First-principles data

Q: What does r²SCAN give for Li2BaCl4 (I422)?
A: The density is 2.77 g/cm³, the energy above competing phases is 52 meV/atom and the cohesive energy is 3.88 eV/atom.

Task: estimate the r²SCAN result for TiFeCo2 (Fm-3m).
Answer: density 7.46 g/cm³, energy above competing phases 7 meV/atom, cohesive energy 5.01 eV/atom and states at Fermi level 0.46 per eV per atom